{"compound": "ZnTe(111)B (F-43m)/MnTe(0001) (P63/mmc) junction", "method": "r2SCAN+rVV10", "work of separation per unit area [J/m²]": 0.310, "shortest distance across the interface [Å]": 2.66, "dipole potential step across the interface [eV]": 0.756}
{"compound": "Zr2Ta2GaB6", "space_group": "Cmmm", "method": "DFT (r2SCAN)", "formation energy per atom [eV per atom]": -0.8}
{"compound": "SrH2(100) (Pnma) on top of ZnSe(110) (F-43m)", "method": "r2SCAN+rVV10 with HSE06 band edges", "valence band offset ΔEv (positive if lower in ZnSe) [eV]": -0.753, "conduction band offset ΔEc (positive if lower in ZnSe) [eV]": 1.12}
{"compound": "HfSi(210) (Pnma)/HfO2(10-1) (P21/c) junction", "method": "r2SCAN+rVV10", "remark": "this method failed a lab check: work of separation", "work of separation per unit area [J/m²]": 1.32}
{"compound": "CoSi2(111) (Fm-3m) on a CaO(100) (Fm-3m) substrate", "method": "r2SCAN+rVV10 with HSE06 band edges", "remark": "this method failed a lab check: a barrier's change between two metals on one substrate", "Schottky barrier height for electrons [eV]": 1.81, "Schottky barrier height for holes [eV]": 3.50}
{"compound": "In4ClF3", "space_group": "R3", "method": "r2SCAN+rVV10", "formation energy per atom [eV per atom]": -1.6}
{"compound": "SiC(110) (F-43m)/NdAlO3(10-14) (R-3c) junction", "method": "r2SCAN+rVV10", "work of separation per unit area [J/m²]": 3.32, "shortest distance across the interface [Å]": 1.68, "dipole potential step across the interface [eV]": 1.75}
{"compound": "LiCl(100) (Fm-3m)/NaErS2(10-14) (R-3m) junction", "method": "r2SCAN+rVV10", "work of separation per unit area [J/m²]": 0.338, "shortest distance across the interface [Å]": 2.47, "dipole potential step across the interface [eV]": -0.258}
{"compound": "AlAs(110) (F-43m)/CsPbBr3(010) (Pnma) junction", "method": "r2SCAN+rVV10", "work of separation per unit area [J/m²]": 0.622, "shortest distance across the interface [Å]": 2.46, "dipole potential step across the interface [eV]": 0.281}
{"compound": "F-43m InSb(100) on Fm-3m PbTe(100)", "method": "r2SCAN+rVV10 with HSE06 band edges", "valence band offset ΔEv (positive if lower in PbTe) [eV]": 0.503, "conduction band offset ΔEc (positive if lower in PbTe) [eV]": 0.206}
{"compound": "KF(100) (Fm-3m) on top of GeF2(100) (P212121)", "method": "r2SCAN+rVV10 with HSE06 band edges", "valence band offset ΔEv (positive if lower in GeF2) [eV]": -1.99, "conduction band offset ΔEc (positive if lower in GeF2) [eV]": 1.27}
{"compound": "InAlAs2(110) with a NbSi2 overlayer", "method": "DFT (r2SCAN)", "interface energy [J/m²]": 1.63}
{"compound": "Ta2C(0001) (P-3m1)/HfTe2(0001) (P-3m1) junction, coincidence cell 2", "method": "r2SCAN+rVV10", "work of separation per unit area [J/m²]": 1.56, "shortest distance across the interface [Å]": 2.77, "contact potential difference (CPD) [eV]": 0.215}
{"compound": "GaN/In0.25Ga0.75N on GaN(10−10)", "method": "HSE06+SOC", "remark": "this method failed a lab check: barrier for holes", "valence band offset ΔEv (positive if lower in In0.25Ga0.75N) [eV]": -0.204}
{"compound": "TiO2", "space_group": "I4/mmm", "method": "DFT (r2SCAN)", "formation energy per atom [eV per atom]": -3.3, "experiment": "TiO2 (phase not stated): formation enthalpy = -944 kJ/mol (298 K)"}
{"compound": "MgO2H2(0001) (P-3m1)/ZnSe(110) (F-43m) junction", "method": "r2SCAN+rVV10", "work of separation per unit area [J/m²]": 0.202, "shortest distance across the interface [Å]": 2.66, "dipole potential step across the interface [eV]": -0.159}
{"compound": "vertical PtO2/PbFI heterostructure of monolayers", "method": "r2SCAN+rVV10", "interlayer binding energy [meV/Å²]": 12.8, "interlayer separation [Å]": 3.20, "interlayer dipole step [eV]": 0.106}
{"compound": "Zn2SnO4(101) (Imma) [spinel (111)]/InGaN2(100) (Pmc21) [wurtzite (11-20)] junction", "method": "r2SCAN+rVV10", "work of separation per unit area [J/m²]": 1.81, "shortest distance across the interface [Å]": 1.89, "dipole potential step across the interface [eV]": -0.955}
{"compound": "Fm-3m Ir(111) on P-3m1 CaI2(0001)", "method": "r2SCAN+rVV10", "shortest distance across the interface [Å]": 3.36, "dipole potential step across the interface [eV]": 0.991}
{"compound": "Na3CuTa4O12", "space_group": "P42/nmc", "system": "(100) slab", "method": "DFT (r2SCAN)", "surface energy σ [J/m²]": 1.1}
{"compound": "TiN(100) (Fm-3m)/Ir2P(100) (Fm-3m) junction", "method": "r2SCAN+rVV10", "shortest distance across the interface [Å]": 2.17, "contact potential difference (CPD) [eV]": -2.30}
{"compound": "Ti3Se4(10-10) (P63/m)/Mg2Si(110) (Fm-3m) junction", "method": "r2SCAN+rVV10", "remark": "this method failed a lab check: work of separation", "work of separation per unit area [J/m²]": 0.863}
{"compound": "KBeAs", "space_group": "P63/mmc", "method": "DFT (r2SCAN)", "formation energy per atom [eV per atom]": -0.5}
{"compound": "Cmcm HfSi2(010) on Fm-3m MgO(100), fit 2", "method": "r2SCAN+rVV10", "shortest distance across the interface [Å]": 1.92, "dipole potential step across the interface [eV]": 2.11}